First-principles data

r2SCAN meta-GGA run on Sc3O2F5 in Pnma, at 600 K finished: lattice thermal conductivity = 2.7 W/(m K), isotopically pure lattice thermal conductivity = 2.7 W/(m K), lattice thermal conductivity in 100 nm grains = 2.6 W/(m K), lattice thermal diffusivity = 0.75 mm²/s, isochoric heat capacity = 3.64 MJ/(m³ K), heat capacity weighted anharmonic linewidth percent of frequency = 5.1
r2SCAN meta-GGA run on La3Cu3Sb4 in I-43d finished: rms displacement along one axis at 298 K (La) = 0.083 Å, rms displacement along one axis at 298 K (Cu) = 0.098 Å, rms displacement along one axis at 298 K (Sb) = 0.079 Å
r2SCAN meta-GGA run on Ba6Mg7H26 in Immm, at 300 K finished: lattice thermal conductivity = 3.6 W/(m K), isotopically pure lattice thermal conductivity = 3.9 W/(m K), lattice thermal conductivity in 100 nm grains = 2.4 W/(m K), lattice thermal diffusivity = 2.2 mm²/s, isochoric heat capacity = 1.63 MJ/(m³ K), heat capacity weighted anharmonic linewidth percent of frequency = 2.7
r2SCAN+rVV10 and r2SCAN run on RhSF in P3m1 finished: strongest infrared line = 254 cm-1, strongest infrared line's intensity = 701 km/mol, total infrared intensity = 838 km/mol, highest polar longitudinal frequency = 472 cm-1
HSE06 + SOC run on SrThBr6 in Pmma, electrons as charge carriers finished: Seebeck coefficient at 300 K (doping 1e+18 per cm³) = -552 μV/K, Seebeck coefficient at 300 K (doping 1e+19 per cm³) = -355 μV/K, Seebeck coefficient at 300 K (doping 1e+20 per cm³) = -168 μV/K
r2SCAN+U run on Na2Mn3Cl8 in R-3m, at 300 K finished: frequency below which heat is carried in 100 nm grains (50%) = 46 cm-1, frequency below which heat is carried in 100 nm grains (90%) = 140 cm-1
r2SCAN + SOC run on Zn3In2F8 in C2/m, hole carriers finished: Seebeck coefficient at 300 K (doping 1e+18 per cm³) = 609 μV/K, Seebeck coefficient at 300 K (doping 1e+19 per cm³) = 410 μV/K, Seebeck coefficient at 300 K (doping 1e+20 per cm³) = 216 μV/K, Seebeck coefficient at 300 K (doping 1e+21 per cm³) = 59 μV/K
r2SCAN meta-GGA run on Na2BeB2O5 in C2/c finished: energy above hull = 0.0 meV/atom, cohesive energy = 5.81 eV/atom, density = 2.53 g/cm³
r2SCAN meta-GGA run on SrGeS2 in Pm finished: mean longitudinal polar phonon = 30 meV
r2SCAN+rVV10 run on vacancy-ordered double perovskite cesium hexachlorostannate, at 300 K finished: cubic forces at classical thermal displacements percent of harmonic = 23, four phonon percent of heat carrying phonons scattering = 15, tunnelling percent of conductivity = 13
r2SCAN meta-GGA run on TbGa3 in P6_3/mmc finished: plasma energy = 4.6 eV, root mean square Fermi speed = 0.79 ×10⁶ m/s, coupling weighted logarithmic mean phonon energy = 14 meV, coupling weighted root mean square phonon energy = 16 meV, lambda times mean square phonon energy = 92 meV², phonon energy below which half of lambda lies = 15 meV
r2SCAN meta-GGA run on YWB4 in Pbam finished: thermal expansion at 300 K (a) = 5.3 ppm/K, thermal expansion at 300 K (b) = 5.4 ppm/K, thermal expansion at 300 K (c) = 4.7 ppm/K